optB88-vdW//rev-vdW-DF2 gives CN* → C* + N* on O-precovered Mo(110) (10.7 O atoms/nm²) (supercell area of 1.12 nm²) (remark: the same calculation in rev-vdW-DF2 missed its lab check on clean surfaces' barriers; the layer rearranges into a higher form than its reference, and a lower one may exist; the layer has a lower arrangement that the search missed; the barrier may be far too high, as the path may not begin at the reactant's lowest pose; the surface itself rearranges) an E_a,rev (from separately adsorbed products) of 2.34 eV.